First-principles data

When the reaction 1/2 H2(g) → H(surface) on 4H-polytype SiC(000-1) with a single H on each top C atom, after it has adsorbed 12.2 H per nm² (0.98 nm² surface cell) is calculated with rev-vdW-DF2//r2SCAN+rVV10 (remark: r2SCAN+rVV10 missed its lab check on metals; a rebuilt layer, which a real surface needn't reach; on the hexagonally stacked one of this polytype's two terraces), the mean reaction energy (from zero up to this coverage) is 0.11 eV and the mean reaction energy (from 8.1 per nm² up to this coverage) is 0.01 eV.